{"compound": "In6Al6SbAs11", "space_group": "P2221", "method": "r²SCAN+rVV10", "density [g/cm³]": 4.84, "energy above competing phases [meV/atom]": 17, "cohesive energy [eV/atom]": 3.57}
{"compound": "CsY3Sc2Zr3N9", "space_group": "P3m1", "method": "r²SCAN+rVV10", "magnetic moment [μB per atom]": 0.00}
{"compound": "Ba5Sn2O9", "space_group": "C2", "method": "DFT-r2SCAN", "shear modulus [GPa]": 47, "Young's modulus [GPa]": 123}
{"compound": "IrPdGa2", "space_group": "Fm-3m", "system": "(110)-oriented surface", "method": "DFT-r2SCAN", "surface energy [J/m²]": 0.89}
{"compound": "TaWN2", "space_group": "P-6m2", "method": "DFT-r2SCAN", "bulk modulus [GPa]": 379}
{"compound": "Hf2TiO6", "space_group": "P21/c", "method": "r²SCAN+U", "density [g/cm³]": 8.07, "energy above competing phases [meV/atom]": 27}
{"compound": "In3Nb2O4", "space_group": "P-3m1", "method": "r²SCAN+rVV10", "bulk modulus [GPa]": 116}
{"compound": "Si7C3O2N4", "space_group": "Cmc21", "system": "interstitial Cl", "method": "r²SCAN, against HSE06's band edges", "defect's donor level, below the conduction-band bottom [eV]": 3.26, "defect's acceptor level, above the valence-band top [eV]": 1.90, "defect's deepest level, from the nearer band edge [eV]": 1.90}
{"compound": "gallium(III) nitride", "space_group": "R-3", "system": "(10-10)-oriented surface", "method": "DFT-r2SCAN", "surface energy [J/m²]": 1.19}
{"compound": "ordered Mg0.6Zn0.4O", "space_group": "C2/m", "method": "DFT-r2SCAN", "formation energy [eV per atom]": -2.40}
{"compound": "BaSn3", "space_group": "P63/mmc", "system": "(30-31)-oriented surface", "method": "r²SCAN+rVV10", "surface energy [J/m²]": 0.57}
{"compound": "AgBi4S7", "space_group": "Cm", "method": "r²SCAN+rVV10", "magnetic moment [μB per atom]": 0.00}
{"compound": "ordered Cd0.5Zn0.5O", "space_group": "Pna21", "method": "DFT-HSE06", "calculated least direct gap [eV]": 1.62, "calculated band gap with spin-orbit coupling [eV]": 1.61, "density [g/cm³]": 6.25, "energy above competing phases [meV/atom]": 13}
{"compound": "CoAlF6", "space_group": "Fm-3m", "method": "DFT-HSE06", "calculated band gap [eV]": 3.84}
{"compound": "KAgIn2S4", "space_group": "I-4", "method": "r²SCAN+rVV10", "magnetic moment [μB per atom]": 0.00}
{"compound": "rhodium metal", "space_group": "Amm2", "experimental value": "Rh (Fm-3m): density 12.44 g/cm³ (298 K)", "method": "DFT-PBEsol", "density [g/cm³]": 12.32, "energy above competing phases [meV/atom]": 79, "states at Fermi level [per eV per atom]": 1.29}